DFT-HSE06 gives Co4Au (I4/m) (spins ferromagnetic) a net spin moment of 1.59 μB per atom. DFT-PBEsol predicts that the Co-Ga compound Co$_4$Ga (I4/m) (-1.2% (001) biaxial strain) has a net spin moment of 1.03 μB per atom.